DFT results

Within r2SCAN+rVV10, a Gd substitutional on As (Gd_As) in arsenic selenide (space group C2/m) (Wyckoff position 4i, 6-fold coordinated by Se, average bond length 2.68 Å) is found to have a closest gadolinium–selenium distance, charge state 0 of 2.83 Å and an off-center distance of the Gd dopant, charge state 0 of 0.20 Å.

A Gd substitutional on Zn (Gd_Zn) in sphalerite zinc(II) selenide was studied in DD-RSH-CAM, where its closest gadolinium–selenium distance, charge state +1 equals 2.68 Å and its off-center distance of the Gd dopant, charge state +1 equals 0.13 Å.